Simulation summary

At the PBEsol on r²SCAN geometries level, an iridium substitutional on aluminum in AuAl₂ (purple plague) (space group Fm3̄m) (rich limits set by the pure elements or spontaneous vacancies, ignoring other compounds) (remark: not checked against measurements) shows a solution energy of Ir under Au-rich conditions, relative to bulk Ir of 1.03 eV and a solution energy of Ir under Al-rich conditions, relative to bulk Ir of 1.70 eV.
According to r²SCAN+rVV10 on r²SCAN geometries, interstitially incorporated W in amorphous Ta₃N₅ (charge +2, Fermi level at mid-gap, mean over cells' lowest sites) (remark: not checked against measurements; a learned potential made the glass; charge or spin leaves the guest in some cells; the glass settled further in some cells) has an E_sol vs. bulk W of -2.95 eV and a solution energy with a gas-phase W atom as reference of -11.31 eV.
At the PBEsol on rescaled r²SCAN geometries level, the carbon interstitial in Re (rhenium) (space group P6₃/mmc) (most stable site, C next to 6 Re, C taken from CH4 with release of H2) (remark: the same calculation in r2SCAN missed its lab check on heats of solution) shows an energy of solution ΔE_sol (ZPE not included) of 1.48 eV and a heat of solution with the ZPE correction calculated in r2SCAN of 0.96 eV.
At the optB86b-vdW on r²SCAN geometries level, an indium substitutional on carbon in Ti₃SiC₂ (titanium silicon carbide) (space group P6₃/mmc) (remark: not checked against measurements) shows a heat of solution of indium (references: bulk In, diamond-phase carbon) of 7.40 eV.
At the r2SCAN level, a lanthanum substitutional on tantalum in N3 Ta4 (space group I4/mmm) (vacancy-ordered rock-salt structure, the lowest of the inequivalent sites) (remark: not checked against measurements; the ideal crystal is unstable in this method) shows a dissolution energy of La with elemental bulk La and Ta as reference states of 1.53 eV.
According to PBEsol on r²SCAN geometries, an extra Ir atom in amorphous Y2Si2O7 (charge +1, Fermi level at mid-gap, mean over cells' lowest sites) (remark: not checked against measurements; a learned potential made the glass; the glass settled further in some cells) has an E_sol vs. bulk Ir of 3.62 eV and a solution energy with a gas-phase Ir atom as reference of -4.75 eV.
According to RPBE on rescaled r²SCAN geometries, Ar trapped at a vacancy of C in TiC (titanium carbide) (space group Fm3̄m) (Ar next to 6 Ti and 12 C, including the vacancy's formation, Ar taken from Ar gas, removed C referred to the pure element) (remark: not checked against measurements) has an energy of solution ΔE_sol (ZPE not included) of 6.55 eV and a heat of solution with the ZPE correction calculated in r2SCAN of 6.61 eV.
At the r2SCAN level, interstitial Cd in TaB2 (space group P6/mmm) (remark: not checked against measurements; the ideal crystal is unstable in this method; it pushes an atom of B off its site) shows a Cd defect formation energy (reference: elemental bulk Cd) of 11.42 eV.
According to r2SCAN, a sodium substitutional on tantalum in N2 Ta1 Ti1 (space group I4₁/amd) (an ordered alloy) (remark: not checked against measurements) has a dissolution energy of Na with elemental bulk Na and Ta as reference states of -0.08 eV.
At the HSE06 on r²SCAN geometries level, an extra Ag atom in amorphous SiOₓ with x = 1.5 (charge 0, mean over cells' lowest sites) (remark: not checked against measurements; the glass is a bond-switching model; charge or spin leaves the guest in some cells) shows a solution energy with a gas-phase Ag atom as reference of -0.12 eV.
At the optB86b-vdW on r²SCAN geometries level, an indium substitutional on silicon in TiSi (titanium monosilicide) (space group Pnma) (remark: not checked against measurements) shows a dissolution energy of In with elemental bulk In and Si as reference states of 2.28 eV.
At the r2SCAN level, interstitially incorporated Co in amorphous Zn₂SiO₄ (charge +2, Fermi level at mid-gap, mean over cells' lowest sites) (remark: not checked against measurements; a learned potential made the glass) shows an E_sol vs. bulk Co of -0.59 eV and a solution energy with a gas-phase Co atom as reference of -5.22 eV.
At the RPBE on r²SCAN geometries level, the tin interstitial in HfC (hafnium carbide) (space group Fm3̄m) (remark: not checked against measurements; it pushes an atom of C off its site) shows a Sn defect formation energy (reference: elemental bulk Sn) of 9.73 eV.
According to r2SCAN, interstitial Co in MoSi2 (space group I4/mmm) (remark: not checked against measurements; may not be converged with the cell's size) has a Co defect formation energy (reference: elemental bulk Co) of 2.36 eV.
According to DD-PBE0 on r²SCAN geometries, an extra Tl atom in amorphous Al2O3 (charge +1, Fermi level at mid-gap, mean over cells' lowest sites) (remark: not checked against measurements; a learned potential made the glass; the glass settled further in some cells) has a solution energy with a gas-phase Tl atom as reference of -1.28 eV.
According to PBE0-D3(BJ) on r²SCAN+rVV10 geometries, one Ne atom in non-crystalline GeSe₂ (at one cell's lowest site, centred 3.33 Å from the nearest atom of the undisturbed glass, closest contact Ne to Se 3.34 Å) (remark: not checked against measurements; a learned potential made the glass) has an incorporation energy E_inc (free-gas reference, negative means bound) of -0.06 eV.